| formula | system | method | remark | result |
|---|---|---|---|---|
| Ru(cyclo[CH2CHCHCHCHCH])(cymene) adsorbed on Ru(0001) | cymene: p-cymene | r2SCAN+rVV10//rev-vdW-DF2 | the same calculation in rev-vdW-DF2 missed its lab check | formation energy (against Ru(s), CH4(g) and H2(g)) 13.40 eV |
| Si-terminated C49-TiSi<sub>2</sub>(021) slab (cell edges a < c < b) with adsorbed CH<sub>2</sub> | - | rev-vdW-DF2 | this method missed its lab check | formation energy (against CH4(g) and H2(g)) 0.59 eV |
| Sc(CH3NCH2)(N(CH3)2)2 adsorbed on Sc/Si-terminated ScSi(010) (axes c < a < b) | - | rev-vdW-DF2 | this method missed its lab check; the program warned about an electronic state | formation energy (against Sc(s), CH4(g), NH3(g) and H2(g)) 0.79 eV |
| an O vacancy near the interface of amorphous HfO2 on amorphous InGaZnO4 | 3.3 Å into the amorphous HfO2 from interface 2, at a site bonded to 4 Hf, Fermi level at the VBM of amorphous InGaZnO4, against O2 molecules | r2SCAN | one site in one model; a lower structure may be missing; not checked against measurements | formation energy (charge +2) -0.31 eV |
| H interstitial near the amorphous Al<sub>2</sub>O<sub>3</sub>/amorphous InGa<sub>3</sub>Zn<sub>2</sub>O<sub>8</sub> interface | z = 1.3 Å into a-InGa<sub>3</sub>Zn<sub>2</sub>O<sub>8</sub> (z = 0 at interface 2), nearest bonded atoms 1 O at q = +1, 1 Ga and 1 In at q = -1, ε<sub>F</sub> = ε<sub>VBM</sub> of a-InGa<sub>3</sub>Zn<sub>2</sub>O<sub>8</sub>, μ set by molecular H<sub>2</sub> | HISS | one site in one model; not checked against measurements | formation energy (charge +1) -3.82 eV; formation energy (charge 0) 2.44 eV |
| star-C4 adsorbed on Al/Ir-terminated IrAl(110) | star-C4: three bare carbon atoms around a fourth | RPBE//rev-vdW-DF2 | the same calculation in rev-vdW-DF2 missed its lab check | formation energy (against CH4(g) and H2(g)) 10.38 eV |
| oxygen vacancy near the a-SiO<sub>2</sub>/a-InGaZnO<sub>4</sub> interface | layer: amorphous InGaZnO<sub>4</sub>, distance from interface 2: 5.3 Å, bonded atoms: 2 In + 2 Zn, Fermi level: VBM of a-InGaZnO<sub>4</sub>, reference: O<sub>2</sub> molecules | r2SCAN | one site in one model; not converged with the cell's size; a lower structure may be missing; not checked against measurements | formation energy (charge +2) -0.61 eV |
| AlH<sub>3</sub>Cl adsorbed on the Al-terminated Al<sub>3</sub>Ta(110) surface | - | rev-vdW-DF2 | this method missed its lab check | formation energy (against Al(s), HCl(g) and H2(g)) -2.35 eV |
| single O<sub>2</sub> molecule in an interstitial position in amorphous 1:2 In-Zn oxide | at a site beside a void where it rests at charge -1 as a superoxide ion, with O bonded to Zn at 2.08 Å, Zn at 2.15 Å, Zn at 2.49 Å, and O bonded to In at 2.22 Å, In at 2.47 Å, Fermi level at the conduction band minimum, against O2 gas | r2SCAN | a learned potential made the glass; not checked against measurements, and a related check on crystals missed; without dispersion; one site in one model | formation energy (charge -2) 0.32 eV |
| SiH<sub>3</sub>(ads) on (Co,Si)-terminated CoSi(100) with Cl preadsorbed at 8.5 nm⁻² | in-plane cell area 1.17 nm² | rev-vdW-DF2 | this method missed its lab check on clean surfaces; the surface itself rearranges | formation energy (against SiH4(g) and H2(g)) 0.04 eV; change in adsorption energy from the clean surface (positive if weaker) 1.25 eV |
| interstitial O in amorphous In-Ga-Zn oxide (In:Ga:Zn = 1:3:6) | at a site where it rests at charge 0 as a peroxide ion, with O bonded to Ga at 1.92 Å, Zn at 2.13 Å, Zn at 2.19 Å, and O bonded to Zn at 2.08 Å, Ga at 2.08 Å, Fermi level at the conduction band minimum, against ½O2 | DD-PBE0 | a learned potential made the glass; not checked against measurements, and a related check on crystals missed; a single hole may be bound too weakly; one site in one model; a lower form of another sort isn't counted | formation energy (charge -1) -0.27 eV |
| substitutional fluorine impurity (F_O) in amorphous In-Ga-Zn-O of composition In:Ga:Zn = 1:4:1 | site: O, original coordination: 3 Ga (1.90, 1.90, 1.92 Å), Fermi level: CBM, reference states: ½F<sub>2</sub> and ½O<sub>2</sub> | HISS | a learned potential made the glass; not checked against measurements; one site in one model; may include the glass's own relaxation; includes a lasting rearrangement of the glass | formation energy (charge -1) 0.09 eV |